DFT results

Task: estimate the r2SCAN meta-GGA result for HfFe6Ge6 in P6/mmm.
Answer: shear modulus 88.4 GPa, Young's modulus 220 GPa, Poisson ratio 0.25, density 8.78 g/cm³, hydrostatic bulk modulus 145 GPa and universal anisotropy index 0.23

Q: What does HSE06 hybrid DFT give for SnZnF<sub>4</sub> in C2/c?
A: The computed band gap is 4.34 eV.

Q: What does r2SCAN meta-GGA give for Rb<sub>3</sub>SeO<sub>4</sub>F in P-43m?
A: The electron effective mass is 0.56 electron masses.

Task: estimate the HSE06 hybrid DFT result for TaS<sub>4</sub> in C2/c.
Answer: computed least direct gap 1.40 eV, computed band gap with spin-orbit coupling 1.29 eV and computed least direct gap with spin-orbit coupling 1.40 eV